With PBE, we obtain for KFe2F7 in Immm a maximum local moment m_max of 3.79 μ_B, a magnetic polarization J of 0.00 T and a lowest energy among non-FM spin configurations, referenced to FM of -227 meV per magnetic atom.